According to DD-RSH-CAM, Li on Dy's site in Dy2O3 (Ia-3) (on the 8a site with 6 O neighbours at a mean 2.28 Å) has a zero-phonon line energy E_ZPL for capture of an electron by the defect with charge -1 of 4.27 eV, a structural relaxation energy after a defect of charge -1 captures an electron of 1.35 eV, a mean energy of the phonons coupled to electron capture by a center of charge -1 of 46 meV, a HR factor S, lower limit (e⁻ capture, charge state -1) of 29.2, a classical CC-diagram barrier to nonradiative electron trapping by a defect of charge -1 of 1.58 eV and a luminescence band maximum for radiative capture of an electron by the defect with charge -1 of 2.92 eV.